DFT results

| formula | symmetry | theory | ionisation energy [eV] |
|---|---|---|---|
| NiY2BaO5 (110) | Immm | DFT (r2SCAN) | 3.55 |